DFT results

MnCo2GaC in P4/mmm | DFT-r2SCAN (remark: metallic, and in good metals electrons carry most of the heat) | bulk over shear modulus: 1.74 | longitudinal sound speed: 5.78 km/s | transverse sound speed: 3.29 km/s | mean sound speed: 3.66 km/s | Debye temperature: 489 K | minimum lattice thermal conductivity: 1.4 W/(m K)
Ti4TaRu in C2/m | DFT-r2SCAN (remark: metallic, and in good metals electrons carry most of the heat) | bulk over shear modulus: 2.36 | longitudinal sound speed: 5.48 km/s | transverse sound speed: 2.85 km/s | mean sound speed: 3.19 km/s | Debye temperature: 375 K | minimum lattice thermal conductivity: 0.97 W/(m K)